Computed values

PBE predicts that ordered HgS₀.₅Se₀.₅ (P6₃mc) has a Hill shear modulus of 14.00 GPa, a VRH Young's modulus of 38.12 GPa, a stiffness matrix element C11 of 65.23 GPa, a stiffness matrix element C12 of 38.96 GPa, a stiffness matrix element C13 of 31.44 GPa and a stiffness matrix element C33 of 77.26 GPa.